r2SCAN+rVV10 predicts that the band of the bend of OH bonded to Hf and Si (mixed with the Si-O stretch of OH bonded to Si; bend of OH bonded to Si; 2 modes per cell) at the reacting site before the step Hf-O-H* + SiH3(NiPr2) → Hf-O-SiH3* + HNiPr2 (earlier: HfCl4 binds at O-H and loses Cl as HCl, then H2O replaces the grafted group's Cl with OH, releasing HCl (three times)) on low-cristobalite SiO2(101) (single-silanol coverage: 4.9 nm⁻²) (slab model with a cell area of 1.6 nm²) has a share of the named motion in the band of 36 %.